Computed values

formula & space group & system & method & near-Fermi-level density of states (DOS, window half-width ≈ 0.4 eV) [states/eV per atom] \\
\hline
tetragonal Mg2ZrPt3 & P4/mmm & neutral missing Pt atom (v_Pt) (next to 4 Mg, 4 Pt and 4 Zr), 24-atom host supercell & WC & 0.537 \\
trigonal Sc3NiGa3Si2 & P31m & neutral missing Ga atom (v_Ga), 27-atom host supercell & HSE06 & 0.309 \\
rhombohedral Hf2GaN & R3m & - & HSE06 & 0.274 \\
rhombohedral Pd3AuP8 & R-3 & S incorporated on the P sublattice (S_P) (next to 1 P and 3 Pd), with 12.5% sulfur & vdW-DF-C09 & 0.399 \\